Calculated properties

Zr2TiHfSe2O10 (Cm) by r2SCAN+D3(BJ) -> calculated density 5.850 g/cm^3, mean distance to the closest neighbouring atom 1.893 Å, cell parameter a 8.087 Å, b 6.446 Å, unit-cell parameter c 8.572 Å, lattice parameter β (conventional cell) 112.6 °